Computed values

Be$_8$BPO$_6$N$_4$ in P2$_1$, no. 4 by r²SCAN+rVV10 -> density ρ 3.16 g/cm³, energy relative to the most stable decomposition products 23 meV/atom, cohesive energy 6.16 eV per atom
Na$_3$Ru$_4$O$_{12}$ in R$\bar{3}$, no. 148 by r2SCAN -> density ρ 4.67 g/cm³, energy relative to the most stable decomposition products 17 meV/atom, cohesive energy 4.58 eV per atom, Fermi-level density of states 0.45 per eV per atom